DFT results

[DD-PBE0 on HSE06 geometries] c-boron nitride, C(B)-V(B) complex, spin-1/2 center with charge -1, near-Cs symmetry: N↑ − N↓ summed over all B atoms = -0.01 electrons, N↑ − N↓ summed over all C atoms = 0.00 electrons, N↑ − N↓ summed over all N atoms = 1.01 electrons